Calculated properties

Formula	Symmetry	Functional	Result
S1 Se1 Sn6 Te4	P3m1	HISS	calculated smallest direct gap 0.474 eV
Hf1 S5 Se1 Ti2	P3m1	rev-vdW-DF2	formation energy from the elements -1.6 eV atom⁻¹